Simulation summary

- fluorite-type AuGa₂, (110) facet: r2SCAN work function Φ 4.41 eV
- NbPdGe (Pnma), (111) facet: r2SCAN work function Φ 4.36 eV
- ScAg2Cd (Fm-3m), (110) surface: r2SCAN work function Φ 4.01 eV
- Sr3Al5 (P63/mmc), (0001) surface: r2SCAN work function Φ 2.81 eV
- MnCo (Pm-3m), (310) surface: r2SCAN work function Φ 3.97 eV
- MnPt6Zn5 (Cmmm), (111) surface: r2SCAN work function Φ 4.78 eV
- Au₇CdAl₂ (I4/mmm), (116) facet: r2SCAN work function Φ 4.74 eV
- Mo₆GaGe (Pm3̄), (111) facet: r2SCAN work function Φ 4.12 eV
- PbZr₂O₂ (I4/mmm), (102) facet: r2SCAN work function Φ 3.55 eV
- Zr₃InN (Cmcm), (011) facet: LDA work function Φ 3.88 eV
- Ti₆PtSb (Pm3̄), (210) facet: PBEsol work function Φ 3.92 eV
- La3In2 (Immm), (011) surface: r2SCAN work function Φ 3.01 eV
- Ta₂Ga (I4/mcm), (211) facet: r2SCAN work function Φ 4.46 eV
- ZrNbP (Pnma), (112) facet: r2SCAN work function Φ 3.80 eV
- Co3Ru4 (R-3m), (01-15) surface: r2SCAN work function Φ 4.31 eV
- barium (Im3̄m), (100) facet: r2SCAN+rVV10 work function Φ 2.37 eV; vs experiment: Ba (Im-3m): work function = 2.39 eV (contact potential)